{"compound": "In2Al2STe3", "space_group": "P3m1", "method": "r2SCANh", "calculated VBM–CBM gap [eV]": 1.35}